Computed values

formula; system; functional; remark; result; experiment
As substituting for Si at the TaSi2(10-10)/Si(001) interface; 1.12×10¹⁴ per cm²; DFT (r2SCAN); "the contact is strongly strained; an idealized interface; this method failed its lab check"; "energy relative to the main interface site (in place of Si, in the interior of Si) 0.79 eV; energy relative to the main interface site (in place of Si, in the sixth atomic layer of Si) 0.64 eV; energy relative to the main interface site (in place of Si, in the third atomic layer of Si) 0.38 eV; energy relative to the main interface site (in place of Si, in the second atomic layer of Si) 0.22 eV; energy relative to the main interface site (in place of Si, in the first atomic layer of Si) 0.16 eV; energy relative to the main interface site (in place of Si, in the first atomic layer of TaSi2) 0.00 eV"; -
CdSe (000-1) covered by MoPt2Si3; -; DFT (r2SCAN); -; interface energy 0.81 J/m²; -
RhIn on F-terminated diamond(001); -; DFT (r2SCAN); -; interface energy -2.94 J/m²; -
tetragonal PbTiO3 (100) deposited on orthorhombic Sb2S3 (101); -; r2SCAN+rVV10; -; "work of separation 0.55 J/m²; shortest distance across 2.16 Å; interface dipole -1.16 eV"; -
Cmcm TiSi2(010) on P4mm PbTiO3(100); -; r2SCAN+rVV10 with HSE06 band edges; this method failed a lab check: a barrier's change between two metals on one substrate; "electron barrier 0.42 eV; hole barrier 2.44 eV"; -
P63mc BeO(11-20) on Fm-3m ZrN(100); -; r2SCAN+rVV10; this method missed its lab check; electronic permittivity of the film along the normal 2.95; -
Ge/Si on Si0.21875Ge0.78125(001); -; HSE06 + spin-orbit coupling; -; "electron barrier from the first layer into the second -0.734 eV; hole barrier from the first layer into the second 0.635 eV; calculated first layer's gap 0.708 eV; calculated second layer's gap 0.610 eV"; the interface of Si with Ge: conduction band offset 0.15 eV (in size, n-N heterojunction, current-voltage), valence band offset 0.81 eV (Ge's edge is the higher, (001) face, pseudomorphic, Ge strained to cubic Si, in situ XPS)
crystalline WN on amorphous ZrO2; -; r2SCAN with HSE06 band edges; "a learned potential made the glass; doubtful"; hole barrier 4.096 eV; -
β-Ga2O3 (-201) covered by Ta3B4; -; DFT (r2SCAN); -; interface energy -0.89 J/m²; -
Fm-3m Li2Te(111) on Cmcm La3TaO7(110); -; r2SCAN+rVV10; -; "work of separation 1.24 J/m²; shortest distance across 1.86 Å; interface dipole 1.40 eV"; -
cubic SrCl2 (111) deposited on cubic CdF2 (111); -; r2SCAN+rVV10; -; "work of separation 0.60 J/m²; shortest distance across 2.41 Å; interface dipole 0.03 eV"; -
P63/mmc TaS2(0001) on F-43m SiGe(110); -; r2SCAN+rVV10; -; "shortest distance across 2.19 Å; interface dipole 1.75 eV"; -
cubic GaP (110) deposited on ilmenite-type CaSnO3 (01-12); -; r2SCAN+rVV10 with HSE06 band edges; -; "valence offset (film less substrate) 2.99 eV; conduction offset (film less substrate) 0.40 eV"; -
β-MoTe2 (001) on a cubic CaF2 (111) substrate; -; r2SCAN+rVV10 with HSE06 band edges; this method failed a lab check: a barrier's change between two metals on one substrate; "electron barrier 4.37 eV; hole barrier 5.12 eV"; -
cubic AlP (100) deposited on tetragonal PtS (101); -; r2SCAN+rVV10; -; "work of separation 1.89 J/m²; shortest distance across 2.09 Å; interface dipole 0.31 eV"; -
monoclinic Sc2Si2O7 (110) deposited on tetragonal GeO2 (100); -; r2SCAN+rVV10 with HSE06 band edges; -; "valence offset (film less substrate) 0.06 eV; conduction offset (film less substrate) 2.70 eV"; -